Sc3Mn2IrGe3 (space group Amm2)
functional: r2SCAN meta-GGA
density of states within about 0.4 eV of the Fermi level: 0.467 states/eV per atom
spin polarisation near the Fermi level: -7.32 %
largest spin moment on one atom: 3.606 μB

CaPdGa2Ge (space group I4mm), neutral Ca-on-Pd antisite defect (Ca_Pd), 25-atom cell, from the pure elements
functional: DFT (PBEsol)
defect formation energy: 2.6 eV